Calculated properties

We ran PBEsol on a neutral vacancy on the molybdenum sublattice in a sheet of WMo2O8 (supercell of 33 atoms) (remark: doubtful: a missing or small moment may come from starting with too little spin, or none) and found that its DOS within ~0.4 eV of E_F is 0.449 states/eV per atom. We ran optB86b-vdW on a hafnium atom occupying a zirconium lattice site (13-fold site) in tetragonal Zr3AgZn2 (P4/mmm) (substituted fraction x = 1/12) and found that its DOS within ~0.4 eV of E_F is 0.881 states/eV per atom. When Cd substituting for Ag in Sr2Ir3AgSn4 (P-4m2) (1 in 4) is calculated with r2SCAN+SOC, the DOS within ~0.4 eV of E_F is 0.582 states/eV per atom. We ran HSE06 on a neutral Ta vacancy (site 2 of 2) in Ca3TaO6 (R-3) (40-atom cell) and found that its DOS within ~0.4 eV of E_F is 0.072 states/eV per atom. When tetragonal Hf2PtAl2 (P4/mbm) is calculated with r2SCAN, the DOS within ~0.4 eV of E_F is 0.357 states/eV per atom. When a neutral Y vacancy (3-fold site) in Y8GaTe4S3 (R-3m) (32-atom cell) is calculated with HSE06, the DOS within ~0.4 eV of E_F is 0.311 states/eV per atom. We ran rev-vdW-DF2 on monoclinic TiSn2S2Se4 (C2/m) and found that its DOS within ~0.4 eV of E_F is 0.282 states/eV per atom. When a nitrogen atom occupying an oxygen lattice site in monoclinic Hf6O (C2/m) (substituted fraction x = 1/4) is calculated with r2SCAN+rVV10, the DOS within ~0.4 eV of E_F is 0.590 states/eV per atom. We ran vdW-DF3-opt2 on a thallium atom occupying an indium lattice site in cubic SrPt4In (F-43m) (substituted fraction x = 1/4) and found that its DOS within ~0.4 eV of E_F is 0.393 states/eV per atom. We ran r2SCAN on trigonal Ti9In3O2 (P-3m1) and found that its DOS within ~0.4 eV of E_F is 0.977 states/eV per atom. When Ni5InTe (P4/mmm) is calculated with HSE12s, the DOS within ~0.4 eV of E_F is 0.394 states/eV per atom. We ran optPBE-vdW on a neutral silicon interstitial in tetragonal Y2Ru3RhSi4 (P-4m2) (supercell of 30 atoms) and found that its DOS within ~0.4 eV of E_F is 0.434 states/eV per atom. When Ag substituting for Pt in 1T-PtSe2 (P-3m1) (1 in 9) is calculated with rev-vdW-DF2, the DOS within ~0.4 eV of E_F is 0.327 states/eV per atom. We ran r2SCAN on a zinc atom occupying an aluminum lattice site (site 1 of 4) in tetragonal Co5Cu2Al7 (P4/mmm) (14.3% Zn substitution) and found that its DOS within ~0.4 eV of E_F is 0.369 states/eV per atom. When tetragonal Ag2CuNTe4 (P-421m) is calculated with LDA, the DOS within ~0.4 eV of E_F is 0.491 states/eV per atom. When tetragonal Ni2AuGa (P4/mmm) is calculated with PBEsol, the DOS within ~0.4 eV of E_F is 0.680 states/eV per atom. When a lithium atom occupying a gallium lattice site in tetragonal MnRh2Ga (P4/mmm) (substituted fraction x = 1/8) is calculated with PBEsol, the DOS within ~0.4 eV of E_F is 0.531 states/eV per atom, the spin polarization P close to the Fermi level is 55.91 %, the net spin magnetic moment per cell is 30.83 μ_B and the maximum spin magnetic moment on a single atom is 3.383 μ_B. When a neutral interstitial oxygen atom in monoclinic SrAg9Zn3 (C2/m) (supercell of 26 atoms) is calculated with vdW-DF3-opt2, the DOS within ~0.4 eV of E_F is 0.311 states/eV per atom. When tetragonal Cu6NbWTe8 (P-4m2) is calculated with r2SCAN, the DOS within ~0.4 eV of E_F is 0.557 states/eV per atom. We ran HSE06 on triclinic In4Ga3As2Sb5 (P1) and found that its DOS within ~0.4 eV of E_F is 0.438 states/eV per atom. We ran HISS on tetragonal MgScCo4B4 (P4/mmm) and found that its DOS within ~0.4 eV of E_F is 0.188 states/eV per atom. When VSn3Se8 (P-3m1) is calculated with rev-vdW-DF2, the DOS within ~0.4 eV of E_F is 0.585 states/eV per atom, the spin polarization P close to the Fermi level is 27.54 % and the maximum spin magnetic moment on a single atom is 1.040 μ_B. We ran PBEsol on Bi substituting for Mg in Ca3MgN (Pm-3m) (1 in 8) and found that its DOS within ~0.4 eV of E_F is 0.672 states/eV per atom. When tetragonal Co4Pt3Pd (P4/mmm) is calculated with TM, the DOS within ~0.4 eV of E_F is 0.979 states/eV per atom, the spin polarization P close to the Fermi level is -59.97 % and the maximum spin magnetic moment on a single atom is 1.937 μ_B. When hexagonal Co3Si (P63/mmc) is calculated with N12-SX, the DOS within ~0.4 eV of E_F is 0.465 states/eV per atom. When trigonal La5ZrZn6Sn6 (P31m) (two solute atoms near each other) is calculated with r2SCAN, the DOS within ~0.4 eV of E_F is 0.346 states/eV per atom and the E_int of the pair (< 0 for attraction) is -0.599 eV. We ran HSE06 on a lead atom occupying an indium lattice site in trigonal InSnSb (P3m1) (substituted fraction x = 1/9) (remark: doubtful) and found that its DOS within ~0.4 eV of E_F is 0.436 states/eV per atom. When a neutral Pt-on-Ga antisite (site 3 of 3) in Y2Pt3CuGa4 (P-4m2) (30-atom cell) is calculated with HSE06, the DOS within ~0.4 eV of E_F is 0.413 states/eV per atom. When a neutral vacancy on the nitrogen sublattice in orthorhombic Ta4Ga2N (Pbam) (supercell of 28 atoms) is calculated with HSE06, the DOS within ~0.4 eV of E_F is 0.362 states/eV per atom. When an arsenic atom occupying a selenium lattice site (site 4 of 4) in hexagonal VMo2NbSe8 (P-6m2) (substituted fraction x = 1/24) is calculated with LDA (remark: doubtful), the DOS within ~0.4 eV of E_F is 0.408 states/eV per atom, the spin polarization P close to the Fermi level is -5.38 % and the net spin magnetic moment per cell is 1.917 μ_B. When tetragonal Hf5Zn3 (P4/mmm) is calculated with r2SCAN, the DOS within ~0.4 eV of E_F is 0.557 states/eV per atom. We ran optB88-vdW on Zn substituting for Mg in MgYRh (Pnma) (1 in 8) and found that its DOS within ~0.4 eV of E_F is 0.519 states/eV per atom.